{"compound": "rearranged configuration of clean monoclinic HfO2(001) after HBr adsorption at 2.8 molecules/nm²", "system": "simulation cell with a 1.05 nm² cross-section parallel to the surface", "method": "r2SCAN+rVV10", "back bonds broken per computational cell": 0.0}